Simulation summary

formula	symmetry	method	remark	highest optical phonon frequency at Γ [1/cm]
ZrHfN2	P4/mmm	MACE-MPA-0 (machine-learned potential)	without LO-TO splitting	455